Calculated properties

MoTaSe4 (P-6m2), Cl incorporated on the Se sublattice (next to 3 Ta), 1 in 16
functional: PBE+D3(BJ)
substitution energy: -0.99 eV

InGaSbP (R3m)
functional: PBE
atomic volume: 28.4 Å³ per atom

Si4Ge3C (P-43m), B substituting for Ge, 1 in 12
functional: PBEsol
substitution energy: 0.00 eV

Ga2TeSe, two-dimensional crystal
functional: PBE
remark: doubtful
ionization potential: 5.60 eV